Calculated properties

Ti-W-Al compound Ti6W5Al (Immm, #71), -1.5% uniaxial strain along [100]
functional: EAM (force field)
average volume per atom: 16.7 Å³ per atom

LaP2 (lanthanum diphosphide) (Fm-3m, #225)
functional: DFT-r2SCAN
remark: doubtful: the cell is unstable against strain in DFT
elastic stiffness constant C11: -27.72 GPa
elastic stiffness constant C12: 98.77 GPa
elastic stiffness constant C44: 20.39 GPa

Cu2 Se1 Sn1 Te3 Zn1 (Ama2, #40)
functional: PET-OMat-S (machine-learned potential)
softest optical mode frequency at q = 0 (negative if unstable): 36.71 1/cm

GeSe (germanium selenide) (P6_3/mmc, #194), +2.4% biaxial strain in the (10-10) plane, other dimensions held
functional: HISS
DOS near E_F (about ±0.2 eV): 0.023 states/eV per atom
E(ε) − E(0): 11.46 meV per atom
half-trace of the in-plane stress tensor (compression negative): 3.244 GPa